BN₂Sb (space group P2₁/m, no. 11) by rev-vdW-DF2 (remark: doubtful) => electronic density of states near the Fermi level (within about 0.2 eV) 0.100 states/eV per atom
fcc Cr by r2SCAN-L => electronic density of states near the Fermi level (within about 0.2 eV) 1.823 states/eV per atom, mean magnitude of the group velocity on the Fermi surface 3.155 10⁵ m/s, total energy with respect to the body-centered cubic phase 422.2 meV per atom